Simulation summary

tetragonal Ti2FePdSb2 (titanium iron palladium antimonide) (I-42d, No. 122), at 2.5 GPa | DFT-r2SCAN | mean atomic volume 17.9 Å³ per atom
monoclinic C5H5BrIN (P21/m, No. 11) | rVV10 | softest optical mode frequency at q = 0 (negative if unstable) 21.70 1/cm
rhombohedral Hg2Zn5S5Se2 (R3m, No. 160) | DFT-HSE06 | calculated band gap E_g 1.72 eV
TiZn7 (Fm-3m) | SevenNet-0 (machine-learned potential) | c44 10.55 GPa | max. Γ phonon freq. (computed cell) 161.7 1/cm | isotropic Poisson ratio (VRH) 0.434 | v_L (polycrystal) 3.806 km s⁻¹ | v_t (polycrystal) 1.297 km s⁻¹ | Debye characteristic temperature from elastic data 176.4 K